DFT results

Within MACE-MPA-0 (machine-learned potential), Ti3HfC3 [Cmcm] is found to have a bulk modulus of 212 GPa.
Within PET-MAD-S 1.6 (machine-learned potential), Ga3Al5N7Sb [P3m1] is found to have a bulk modulus of 125 GPa.
CaMnCl6 [R-3] was studied in PET-OMat-S (machine-learned potential), where its bulk modulus equals 18 GPa.
Within SevenNet-0 (machine-learned potential), CoNi2Al3 [P4/mmm] is found to have a bulk modulus of 172 GPa.